Simulation summary

compound, system, functional, remark, adsorption energy (negative if bound) [eV]
CH2 adsorbed on the clean Si-Co-Si-terminated CoSi2(111) surface, "intact molecule, surface coverage 0.91 nm^-2", vdW-DF2, not checked against measurements, -3.88